Computed values

interstitial C at the (101)[010] symmetric tilt grain boundary in θ-CuAl2, one solute atom per 0.92 nm²
functional: PBEsol
remark: not checked against measurements; a lower structure of the clean boundary exists
ground-state-site segregation energy from an interstitial site in bulk CuAl2 (negative if energetically favourable): -0.63 eV

interstitial O at the metastable form of the coincidence interface of Al-terminated θ-CuAl2(001) with Ta-terminated WC-type TaN(0001), one solute atom per 1.08 nm², matched at 3:15 surface cells, rotated by 15°, TaN strained by 0.1% and -3.7%
functional: RPBE
remark: not checked against measurements; an idealized interface, with no sites tried inside the TaN; the clean interface may be only metastable
ground-state-site segregation energy from an interstitial site in bulk CuAl2 (negative if energetically favourable): -0.60 eV